SrY4In5 in P4/mmm, #123, (1 1 0) face, 10.6 Å thin film by HSE12s (remark: doubtful: it includes the strain energy of another functional's geometry) → surface energy 0.80 J/m2
CuAl11 in C2/m, #12, (1 0 0) face, 21.7 Å thin film by SevenNet-l3i5 (machine-learned potential) → surface energy 0.59 J/m2
In3Ga4P4As3 in R3m, neutral Ga vacancy (next to 4 As), 42-atom cell, from the pure elements by OFR2 (remark: doubtful: it includes the strain energy of another functional's geometry) → defect formation energy 2.45 eV
KAs4O6Br in P6/mmm, #191, neutral V_{As} center, 36-atom supercell by r2SCAN meta-GGA → computed widest gap near the Fermi level 3.276 eV
SnSi4C in Cm, neutral Sn vacancy (next to 4 Si), 36-atom cell by DFT-LDA → density of states within about 0.4 eV of the Fermi level 0.223 states/eV per atom
double perovskite Sr2NiWO6 in I4/m, #87, Zn_{Ni} center, substitution level 1/4 by r2SCAN meta-GGA → lattice constant a 5.563 Å, lattice constant c 7.981 Å, mean distance from the doped site to its 6 nearest neighbours 2.072 Å, change in volume per atom 0.603 %
AgInTiS3 in Cmcm, #63, (0 1 0) face, 22.7 Å thin film by HISS → ionization energy 4.57 eV
PdNi4, slab model of the (110) surface, approximately 9 Å thick, {100} in cubic notation, with gold replacing the outermost palladium by HSE06 hybrid DFT (remark: doubtful: the run may have ended in a false, metastable or unconverged electronic or spin state) → net moment 0.75 μB/atom
CuAl2-type Ta2Ni by DFT (PBEsol) → density of states within about 0.4 eV of the Fermi level 0.913 states/eV per atom
La2Pt4NiGa3 in C222, #21, Si_{Ga} center (5-fold site), substitution level 1/9 by r2SCAN meta-GGA → substitution energy -0.54 eV
Ca6Pt5Au in Immm, #71, neutral O_{i} center, 24-atom supercell by r2SCAN meta-GGA → largest shift of a host atom 0.698 Å
TiVO3 in R3c, #161 by DFT (PBEsol) (remark: not the ground state; doubtful) → energy of mixing from V2O3 and Ti2O3 in the R-3c structure -2.085 meV/atom
Fe2Al in I4/mmm, (100) surface, 5.7 Å film by r2SCAN meta-GGA → density of states within about 0.2 eV of the Fermi level 0.456 states/eV per atom, spin polarisation near the Fermi level -20.59 %, largest spin moment on one atom 2.952 μB
SrYBS4 in P2_1/m, #11, neutral S_{B} center, 28-atom supercell, referenced to the pure elements by r2SCAN meta-GGA → defect formation energy 3.99 eV
Ni6ZnAl8 in R-3, #148, Cu_{Al} center (11-fold site), substitution level 1/16 by r2SCAN meta-GGA → density of states within about 0.4 eV of the Fermi level 0.364 states/eV per atom
CoPTe in Pmn2_1, #31, (1 0 0) face, 5.4 Å thin film by DFT (PBEsol) → surface energy 1.21 J/m2
CaH2CdO2Cl2 in P3m1, #156, neutral Cd_{Ca} center, 32-atom supercell by HSE06 hybrid DFT → mean outward shift of the defect site's first shell of neighbours -0.087 Å, largest shift of a host atom 0.217 Å
Hf5MnFe4 in P4/mmm, #123, (1 1 0) face, 6.6 Å thin film by DFT (PBEsol) → density of states within about 0.2 eV of the Fermi level 1.118 states/eV per atom, spin polarisation near the Fermi level -39.36 %, largest spin moment on one atom 2.565 μB
A15 Nb3Ge in Pm-3n, Au substituting for Ge, 1 in 8 by revTPSS → density of states within about 0.4 eV of the Fermi level 1.045 states/eV per atom
rhombohedral Al4C3 in R-3m, Bi at the Al position (site 1 of 2), 1 in 28 by optB88-vdW (remark: doubtful: it includes the strain energy of another functional's geometry) → substitution energy 7.27 eV
SrPdSb in P63/mmc, Pb substituting for Sb, 1 in 8 by r2SCAN meta-GGA → density of states within about 0.4 eV of the Fermi level 0.636 states/eV per atom
SrNi2As2O8 in R-3, #148, Cl_{O} center (4-fold site), substitution level 1/32 by evGW0@r2SCAN → computed widest gap near the Fermi level 2.382 eV, computed gap between filled and empty levels 2.382 eV
K2Na2OBr2 in I4/mmm, #139 by DFT (PBEsol) → bulk modulus 19 GPa
Ba3Lu4O9 in R3, #146 by DFT (PBEsol) → energy of formation -3.30 eV/atom
Y6In2CO in Fm-3m, #225, neutral O_{i} center, 30-atom supercell by HSE06 hybrid DFT → density of states within about 0.4 eV of the Fermi level 0.359 states/eV per atom
Ba2Pt2Al in R-3m, (10-10) surface, 7.5 Å film by HSE06 hybrid DFT → computed band gap 0.00 eV
SbBrCl3 in P1, neutral Cl vacancy (site 4 of 6), 30-atom cell, from the pure elements by DFT-LDA (remark: doubtful: it includes the strain energy of another functional's geometry) → defect formation energy 1.14 eV
chalcopyrite ZnSiAs2 by DFT (PBEsol) → computed widest gap near the Fermi level 1.029 eV, computed gap between filled and empty levels 1.029 eV; vs experiment: band gap = 1.7 eV (chalcopyrite, 298 K)
rutile-type ZrO2 in P42/mnm, neutral H interstitial, 24-atom cell by DFT (PBEsol) (remark: doubtful) → net spin moment of the cell 0.000 μB, largest spin moment on one atom 0.000 μB
SnGeSe4 in P2_1/m, #11 by rev-vdW-DF2 → density of states within about 0.4 eV of the Fermi level 0.330 states/eV per atom
Sr2GeAs2 in P2_1/c, #14 by mBEEF → mean electron mass 0.48 m_e
GeSi11 in P31m, #157, neutral Ge_{Si} center (site 4 of 5), Si-rich case, periodic cell with 36 atoms by mBEEF (remark: doubtful: it includes the strain energy of another functional's geometry) → defect formation energy -0.18 eV